First-principles data

CHCH(CH)O(ads) on Rh(100) / rev-vdW-DF2 / minimum adsorbate–surface C–Rh distance 1.99 angstrom / minimum adsorbate–surface O–Rh distance 2.04 angstrom / r_max(C–H), adsorbate-internal bonds 1.11 angstrom / C–C bond length in the adsorbate 1.51 angstrom / C–O bond distance in the adsorbate 1.45 angstrom